First-principles data

Within r²SCAN+rVV10, Bi3TeS2 (space group P-3m1) is found to have a V/N of 30.1 A^3/atom. Within r²SCAN, ZrMnSi (100) (space group Pnma) (top layer Zr, then Mn) is found to have a work function φ of 2.89 eV.